[DFT-r2SCAN] Mg2BiAsP2 (P1) (remark: doubtful: the cell and its end members may not have kept one structure): mixing enthalpy with respect to C2 Mg2AsP3 and C2 Mg2Bi3As = 26.24 meV/atom